Simulation summary

compound  symmetry  method  result
neodymium orthoniobate (NdNbO4)  C2/c  HSE06 (on a learned potential's structures, which DFT didn't relax again where its forces were small, with any size correction from that potential's own relaxations, and in HSE06's lattice)  migration barrier for interstitial H in all three directions, by HSE06 0.762 eV
LiB6C  Amm2  r2SCAN+rVV10  bulk modulus 204 GPa